{"formula": "c-elemental silicon", "case": "substitutional S atom adjacent to an interstitial O atom, charge +1, spin 1/2, about C1 symmetry, nucleus: Si with 4 Si at 2.35 to 2.36 Å, 5.75 Å from the atom with the most spin", "xc": "DD-PBE0 on HSE06 geometries", "remark": "the isotropic part lacks core polarization", "isotropic ²⁹Si hyperfine coupling a [MHz]": -27.3, "axial ²⁹Si hyperfine coupling b (A∥ = a + 2b) [MHz]": -1.78}
{"formula": "4H-carborundum", "sg": "P6₃mc, hexagonal", "case": "P incorporated on the Si sublattice adjacent to a vacancy on the Si sublattice, 4H polytype, charge 0, spin 3/2, on the hexagonal site of Si and the quasi-cubic site of Si, about Cs symmetry, nucleus: Si with 4 C at 1.83 to 1.91 Å, 1.83 Å from the atom with the most spin", "xc": "PBEsol on HSE06 geometries", "remark": "the isotropic part lacks core polarization", "isotropic ²⁹Si hyperfine coupling a [MHz]": 7.52, "axial ²⁹Si hyperfine coupling b (A∥ = a + 2b) [MHz]": -0.20}
{"formula": "low quartz (silicon(IV) oxide)", "case": "C incorporated on the Si sublattice adjacent to Ge incorporated on the Si sublattice, charge +1, spin 1/2, about C1 symmetry, nucleus: Si with 4 O at 1.61 to 1.62 Å, 4.17 Å from the atom with the most spin", "xc": "DD-PBE0 on HSE06 geometries", "remark": "the isotropic part lacks core polarization", "isotropic ²⁹Si hyperfine coupling a [MHz]": 1.03, "axial ²⁹Si hyperfine coupling b (A∥ = a + 2b) [MHz]": -0.18}
{"formula": "β-Si3N4", "sg": "P63/m", "case": "O on N's site next to P on Si's site, charge -1, spin 1/2, on the N site with 3 Si at a mean 1.73 Å, about C1 symmetry, nucleus: Si with 4 N at 1.73 to 1.75 Å, 2.88 Å from the atom with the most spin", "xc": "r2SCAN on HSE06 geometries", "remark": "this charge is never the stable one; the isotropic part lacks core polarization", "isotropic ²⁹Si hyperfine coupling a [MHz]": -32.7, "axial ²⁹Si hyperfine coupling b (A∥ = a + 2b) [MHz]": -2.29}
{"formula": "zinc-blende SiGe", "sg": "F-43m", "case": "P on Ge's site next to a vacancy of Si, an ordered alloy, charge -1, spin 1, about C3v symmetry, nucleus: Si with 4 Ge at 2.40 to 2.41 Å, 2.41 Å from the atom with the most spin, mean of 3 alike", "xc": "PBEsol on HSE06 geometries", "remark": "the ground state is unsure; the isotropic part lacks core polarization", "isotropic ²⁹Si hyperfine coupling a [MHz]": -4.00, "axial ²⁹Si hyperfine coupling b (A∥ = a + 2b) [MHz]": -0.94}
{"formula": "sinoite (disilicon dinitride oxide)", "case": "oxygen divacancy, charge +1, spin 1/2, about Cs symmetry, nucleus: Si with 1 O at 1.63 Å and 3 N at 1.72 to 1.75 Å, 2.99 Å from the atom with the most spin, mean of 2 alike", "xc": "PBEsol on HSE06 geometries", "remark": "this charge is never the stable one; the isotropic part lacks core polarization", "isotropic ²⁹Si hyperfine coupling a [MHz]": -7.85, "axial ²⁹Si hyperfine coupling b (A∥ = a + 2b) [MHz]": -0.87}